According to rev-vdW-DF2, the dissociation of adsorbed HCOOH into COOH* and H* on Ru(0001) bearing 1.3 hexafluoroacetylacetonate per nm² (1.59 nm² cell, hfac: hexafluoroacetylacetonate) (remark: this method missed its lab check on clean surfaces' barriers; the clean surface's cell may differ in width) has a transition-state destabilization relative to the clean surface, both energies referenced to the gas (positive = less stable) of -0.11 eV.